Simulation summary

Crystal  Symmetry  Case  Theory  Length of the most stretched B–As bond at 0% shear strain [angstrom]  Length of the most stretched B–As bond at 1.4% shear strain [angstrom]  Length of the most stretched B–As bond at 3.5% shear strain [angstrom]  Length of the most stretched B–As bond at 7% shear strain [angstrom]  Length of the most stretched B–As bond at 10.5% shear strain [angstrom]  Length of the most stretched B–As bond at 14% shear strain [angstrom]
cubic BAs  No. 216  shear plane (111), shear direction [11-2], isotropic tension held at 2 GPa, remaining stresses relaxed, with the hydrostatically expanded crystal as the stress and strain reference  r²SCAN  2.083  2.083  2.084  2.089  2.097  2.106